When rhombohedral Cd₂Hg₂ZnS₅ in R3m, rhombohedral ((0001) biaxial strain, ε = -1.5%) is calculated with HSE06, the lattice strain perpendicular to the (0001) planes is 1.214 %.

When hexagonal GeSe₂ in P6₃mc, hexagonal ((0001) biaxial strain, ε = -1.5%) is calculated with r²SCAN+rVV10, the lattice strain perpendicular to the (0001) planes is 1.171 %.

We ran r²SCAN on Al6N5P in P31m (+2.4% biaxial strain in the (0001) plane) and found that its lattice strain perpendicular to the (0001) planes is -1.328 %.

When trigonal Ta₂WSiC₄ in P3m1, trigonal ((0001) biaxial strain, ε = -1.6%) is calculated with r²SCAN, the lattice strain perpendicular to the (0001) planes is 1.287 %.

We ran r²SCAN on GeSi3 in R3m (-1.6% biaxial strain in the (0001) plane) and found that its lattice strain perpendicular to the (0001) planes is 0.627 %.

We ran HSE06 on ScInS2 in P63/mmc (-3% biaxial strain in the (0001) plane) and found that its lattice strain perpendicular to the (0001) planes is 1.398 %.

When trigonal Si₃GeSn₂ in P3m1, trigonal ((0001) biaxial strain, ε = -0.75%) is calculated with HSE06, the lattice strain perpendicular to the (0001) planes is 0.311 %.

When hexagonal ordered Si₀.₅Sn₀.₅ in P-6m2, hexagonal ((0001) biaxial strain, ε = +1%) is calculated with r²SCAN, the lattice strain perpendicular to the (0001) planes is -0.297 %.

When gamma-MoC in P-6m2, hexagonal ((0001) biaxial strain, ε = -1%) is calculated with r²SCAN, the lattice strain perpendicular to the (0001) planes is 0.394 %.

We ran r²SCAN on wurtzite BP ((0001) biaxial strain, ε = -3%) and found that its lattice strain perpendicular to the (0001) planes is 0.297 %.

When rhombohedral NbS₂ in R-3m, rhombohedral ((0001) biaxial strain, ε = -0.5%) is calculated with r²SCAN+D3(BJ), the lattice strain perpendicular to the (0001) planes is 0.187 %.

We ran r²SCAN on AlB7N8 in P3m1 (-1% biaxial strain in the (0001) plane) and found that its lattice strain perpendicular to the (0001) planes is 0.155 %.

When Ge2SeTe in R3m (+2% biaxial strain in the (0001) plane) is calculated with rev-vdW-DF2, the lattice strain perpendicular to the (0001) planes is -1.899 %.

We ran r²SCAN on trigonal BaCu₂GeS₄ in P3₁21, trigonal ((0001) biaxial strain, ε = +0.8%) and found that its lattice strain perpendicular to the (0001) planes is -0.601 %.

We ran r²SCAN on hexagonal AuZn₅ in P-62m, hexagonal ((0001) biaxial strain, ε = -0.5%) and found that its lattice strain perpendicular to the (0001) planes is 0.429 %.

When rhombohedral ordered Ga₀.₄Al₀.₆N in R3m, rhombohedral ((0001) biaxial strain, ε = -1.2%) is calculated with r²SCAN, the lattice strain perpendicular to the (0001) planes is 0.466 %.